First-principles data

We ran LAK ΔSCF on r2SCAN geometries on the O atom (of those within 4 Å) whose 1s level changes most at an O vacancy (charge 0) in a-InGaZnO₄ at a low density of 4.75 g/cm³ (remark: not checked against measurements; a learned potential made the glass; some sites aren't minima in HSE06; some sites include a lasting rearrangement of the glass) and found that its core-level O 1s binding-energy shift (relative to its element's mean in the defect-free film, mean over 30 sites) is -0.20 eV, its core-level O 1s binding-energy shift (relative to its element's mean in the defect-free film, lowest of 30 sites) is -1.04 eV, its core-level O 1s binding-energy shift (relative to its element's mean in the defect-free film, highest of 30 sites) is 0.64 eV, its scatter (1σ) of the core-level O 1s binding-energy shift (over 30 sites) is 0.47 eV, its core-level O 1s binding-energy shift (relative to its element's mean in the defect-free film, mean over the 5 sites where it's bonded to 2 In and 1 Ga) is -0.30 eV and its core-level O 1s binding-energy shift (relative to its element's mean in the defect-free film, mean over the 5 sites where it's bonded to 2 In and 1 Zn) is -0.52 eV.